Calculated properties

crystal, space group, functional, result
monoclinic MgCr₂O₇, P2₁, DFT-r2SCAN, average Bader charge of Mg 1.79 e; average Bader charge of Cr 2.21 e; average Bader charge of O -0.89 e
cubic Ba₆Sn₂NF, Fm3̄m, r2SCAN+rVV10, color coordinate L* 69; redness (a*) 0.00; CIELAB b* 5; colour coordinate C* (CIELAB) 5
Sr2Ca6RhAg, Fm-3m, DFT-r2SCAN, magnetic moment at the Sr site 0.10 Bohr magnetons; magnetic moment at the Rh site 0.15 Bohr magnetons
orthorhombic CaHfO3, Pnma, DFT-r2SCAN, energy separation between the two highest valence bands 0.00 eV